First-principles data

crystal, space group, method, result
ScCuSi, P63mc, r2SCAN meta-GGA, interband ε2 at 0.5 eV 1.3; interband ε2 at 0.75 eV 9.4; interband ε2 at 1 eV 19; interband ε2 at 1.25 eV 16; interband ε2 at 1.5 eV 15; interband ε2 at 2 eV 38
Ba7Cu3H17, P31c, r²SCAN shifted to the HSE06 gap, real part of the refractive index at 589 nm with the electric field perpendicular to c 2.22; nc(589 nm) 2.21
TiW, Amm2, r2SCAN meta-GGA, C44 82.0 GPa; C55 78.8 GPa; C66 66.1 GPa
Zr2Cu2In, P4/mbm, r2SCAN meta-GGA, interband ε2 at 3 eV 14; interband ε2 at 5 eV 10